Calculated properties

FeRh2Se4 (C2/m) | DFT (r2SCAN) | elastic constant C11 107 GPa | elastic constant C12 48.9 GPa | elastic constant C13 50.8 GPa | elastic constant C22 157 GPa | elastic constant C23 77.6 GPa | elastic constant C33 129 GPa